Simulation summary

## Y4CNO2 (space group I4/mmm), in the Sc4CNO2 lattice
r²SCAN results
calculated band gap: 0.00 eV

## Hf2PdAg (space group Fm-3m)
HSEsol results
calculated band gap: 0.00 eV